DFT results

Task: estimate the DFT-PBEsol result for Ti$_\text{Ta}$ in tetragonal Ta$_{2}$Co (I4/mcm) (1-in-16 replacement).
Answer: mean density of states in a window of roughly ±0.4 eV centred on E$_{F}$ 0.941 states/eV per atom

Q: What does optB88-vdW give for tetragonal SrCa$_{8}$Mg$_{4}$ (I4/mmm)?
A: The mean density of states in a window of roughly ±0.4 eV centred on E$_{F}$ is 1.050 states/eV per atom.

Q: What does sX-LDA give for Li$_\text{Nb}$ in cubic NbO (Pm$\bar{3}$m) (doped with 16.7% lithium)?
A: The mean density of states in a window of roughly ±0.4 eV centred on E$_{F}$ is 0.320 states/eV per atom.

Task: estimate the DFT-PBEsol result for Br$_\text{Se}$ in tetragonal Ni$_{5}$InSe (P4/mmm) (1-in-4 replacement).
Answer: mean density of states in a window of roughly ±0.4 eV centred on E$_{F}$ 0.667 states/eV per atom

Q: What does DFT-PBEsol give for Ni$_\text{Ta}$ in D022 TaPd$_{3}$ (1-in-9 replacement)?
A: The mean density of states in a window of roughly ±0.4 eV centred on E$_{F}$ is 0.492 states/eV per atom, the spin polarization around the Fermi energy is -4.22 %, the total magnetization of the cell is 1.387 μ_B and the highest spin moment of any atom is 0.744 μ_B.

Task: estimate the TM result for S$_\text{Se}$ (site 1 of 2) in rhombohedral Pd$_{3}$Se$_{4}$ (R$\bar{3}$m) (1-in-16 replacement).
Answer: mean density of states in a window of roughly ±0.4 eV centred on E$_{F}$ 0.392 states/eV per atom

Q: What does DFT-HSE06 give for Vac$_\text{Nb}^{0}$ in tetragonal ordered Ta$_{0.6}$Nb$_{0.4}$ (I4/mmm) (supercell of 25 atoms)?
A: The mean density of states in a window of roughly ±0.4 eV centred on E$_{F}$ is 1.124 states/eV per atom.

Task: estimate the r2SCAN+SOC result for Pb substituting for Sr in Sr6TaO8 (Fm-3m) (1 in 12).
Answer: mean density of states in a window of roughly ±0.4 eV centred on E$_{F}$ 0.041 states/eV per atom

Task: estimate the DFT-HSE06 result for La2Au3GaAl4 (C222).
Answer: mean density of states in a window of roughly ±0.4 eV centred on E$_{F}$ 0.364 states/eV per atom

Task: estimate the DFT-r2SCAN result for tetragonal Rh$_{3}$CoGa$_{4}$ (P4/mmm).
Answer: mean density of states in a window of roughly ±0.4 eV centred on E$_{F}$ 0.314 states/eV per atom, spin polarization around the Fermi energy 19.85 % and highest spin moment of any atom 1.008 μ_B

Task: estimate the DFT-r2SCAN result for Fe2TeO6 (P42/mnm).
Answer: mean density of states in a window of roughly ±0.4 eV centred on E$_{F}$ 0.061 states/eV per atom, spin polarization around the Fermi energy 11.83 % and highest spin moment of any atom 4.174 μ_B
Measurements on it find an ordered moment of 4.2 μB (tetragonal, for Fe, neutron diffraction).

Q: What does v2-sregTM give for tetragonal Hf$_{4}$PdGa (P4/mcc)?
A: The mean density of states in a window of roughly ±0.4 eV centred on E$_{F}$ is 1.034 states/eV per atom.

Task: estimate the DFT-HSE06 result for triclinic La$_{3}$SnO$_{3}$ (P$\bar{1}$) (remark: doubtful).
Answer: mean density of states in a window of roughly ±0.4 eV centred on E$_{F}$ 0.169 states/eV per atom

Q: What does DFT-HSE06 give for a neutral Au interstitial in PdAu3Al (C2/m) (30-atom cell)?
A: The mean density of states in a window of roughly ±0.4 eV centred on E$_{F}$ is 0.247 states/eV per atom.

Task: estimate the DFT-PBEsol result for Ge$_\text{Si}$ in ThCr2Si2-type NpCo$_{2}$Si$_{2}$ (1-in-10 replacement) (remark: not the ground state).
Answer: mean density of states in a window of roughly ±0.4 eV centred on E$_{F}$ 1.686 states/eV per atom, spin polarization around the Fermi energy 61.69 %, total magnetization of the cell 18.94 μ_B and highest spin moment of any atom 3.162 μ_B

Task: estimate the DFT-r2SCAN result for Bi$_\text{Sb}$ in monoclinic MgPt$_{7}$Sb$_{2}$P$_{2}$ (C2/m) (1-in-8 replacement) (remark: doubtful).
Answer: mean density of states in a window of roughly ±0.4 eV centred on E$_{F}$ 0.371 states/eV per atom

Task: estimate the r2SCAN+SOC result for tetragonal Sr$_{2}$Ir$_{4}$SnSb$_{3}$ (P$\bar{4}$m2).
Answer: mean density of states in a window of roughly ±0.4 eV centred on E$_{F}$ 0.509 states/eV per atom

Task: estimate the DFT (LDA) result for Cd substituting for In in MgSc2In (Cmcm) (1 in 12).
Answer: mean density of states in a window of roughly ±0.4 eV centred on E$_{F}$ 0.851 states/eV per atom

Task: estimate the PBEsol+D3(BJ) result for As$_\text{Se}$ in tetragonal BeCu$_{2}$GeSe$_{4}$ (I$\bar{4}$2m) (1-in-16 replacement).
Answer: mean density of states in a window of roughly ±0.4 eV centred on E$_{F}$ 0.266 states/eV per atom

Q: What does DFT-r2SCAN give for orthorhombic LaRhNiSnSb (Cmme)?
A: The mean density of states in a window of roughly ±0.4 eV centred on E$_{F}$ is 0.559 states/eV per atom.

Task: estimate the DFT-r2SCAN result for rhombohedral Al$_{27}$CuNi$_{17}$ (R3m).
Answer: mean density of states in a window of roughly ±0.4 eV centred on E$_{F}$ 0.246 states/eV per atom

Q: What does HSEsol give for Na$_\text{Cu}$ in CsCl-type PdCu (1-in-16 replacement) (remark: doubtful: the average over energy may be far from the value at the Fermi level itself, and can even change the other way)?
A: The mean density of states in a window of roughly ±0.4 eV centred on E$_{F}$ is 0.293 states/eV per atom.

Task: estimate the DFT-HSE06 result for Cu$_\text{Co}$ in tetragonal CoSn$_{2}$ (I4/mcm) (1-in-8 replacement).
Answer: mean density of states in a window of roughly ±0.4 eV centred on E$_{F}$ 0.347 states/eV per atom

Task: estimate the SG4 result for tetragonal Ba$_{2}$Pd$_{4}$Zn$_{3}$Ga (P$\bar{4}$m2).
Answer: mean density of states in a window of roughly ±0.4 eV centred on E$_{F}$ 0.453 states/eV per atom